Calculated properties

a Si dangling bond (backed by one Ge, one O and one Si) near the interface of HfO2/SiO2 on Si0.75Ge0.25(001) strained to Si, 0.6 Å into the Si0.75Ge0.25 from interface 1, the upper (001) face of Si0.75Ge0.25 against SiO2, total charge +1, reaction: Si-H → H in one of that atom's back bonds by HISS (remark: one path at one site in one model; the end is hardly a minimum; the same calculation in HSE06 missed its lab check) → back-reaction barrier, E_b,rev 0.05 eV
acid hydrolysis of the Zr–N bond by aqueous H3O⁺ in the ZrF3-NH2 cluster model of an oxidized zirconium nitride surface, reactants plus 3 explicit H2O, etchant conc. 1 M, hydrolysis route by DLPNO-CCSD(T)/CBS//B3LYP-D4 plus ωB97M-V/SMD solvation (remark: this method missed its lab check; the metal has fewer neighbors than in many solids, so may react far more easily than its film; the metal may hold too few waters; ωB97M-V's barriers on metals are below measured ones) → Gibbs free energy of activation ΔG‡ at 25 °C for the greatest climb from the reactants or any previously reached minimum 46.4 kJ/mol, log10 of the Eyring rate constant per bond (s⁻¹) at 25 °C and 1 M etchant 4.7
TeZn (space group F-43m), Ar_i center by r²SCAN+rVV10 with HSE06 band edges (remark: a lower state may be missing) → stable dopant charge state q (the only one) 0.00 e
I-adsorbed TiN(100) (θ = 5.6 I/nm², initially adsorbate-free surface), removal of one surface atom as TiI(g), surface area of 0.71 nm² per cell by rev-vdW-DF2//r²SCAN+rVV10 (remark: not checked against measurements; an upper bound) → energy cost of removal at the easiest site found, with any ligands abstracted from the surface 8.26 eV